NaSr₂Pb₂B₃N₆ [Fmmm] by GGA-PBEsol (remark: doubtful: the cell and its end members may not have kept one structure) => energy of mixing from NaSr4B3N6 and NaPb4B3N6 in the Im-3m structure -10.68 meV/atom